First-principles data

When the (101) surface of Pt4AuCu in P4/mmm (10.7 Å film) is calculated with PET-OMat-S (machine-learned potential), the surface energy is 1.52 J m⁻².
When Zr₆NbRh₅ in Immm is calculated with PBEsol, the elastic-constant Debye temperature T_D is 282.8 K.